First-principles data

According to DFT-HSE06, BaBi2Al2O7 (space group R32) (-1% uniaxial strain along [0001]) has a strain averaged over the two transverse directions of 0.171 %.

According to PET-OMat-S (machine-learned potential), hexagonal In2ZnLu6 (space group #189) has a lowest optical-branch frequency at the BZ center (negative for an imaginary mode) of 40.55 1/cm.

At the DFT-r2SCAN level, orthorhombic Sb4N6O (space group #58) shows an effective mass of electrons of 0.28 mₑ.

According to DFT-HSE06, Y2TiAu6 (space group P6/mmm) (remark: doubtful) has a N(E) within ~0.2 eV of E_F of 0.546 states/eV per atom.

At the DFT-r2SCAN level, cubic Ag7Co (space group #225) (remark: not the ground state) shows a formation energy per atom of 0.14 eV atom⁻¹.

According to HLE17, HfZr2Pt4As4 (space group I-42m) has a calculated band gap of 0.49 eV.

At the DFT-r2SCAN level, rhombohedral InSbF6 (space group #148) shows a formation energy per atom of -2.43 eV atom⁻¹.

At the DFT-PBEsol level, monoclinic MgCu2GeS2Te2 (space group #5) shows an effective mass of electrons of 0.09 mₑ.